* single Pb atom on free-standing graphene with a divacancy, 4 rim atoms replaced by N and O in turn, at the transition state for crossing the sheet: r2SCAN+rVV10 shortest Pb-O distance 2.35 Å, deformation energy of the sheet 4.64 eV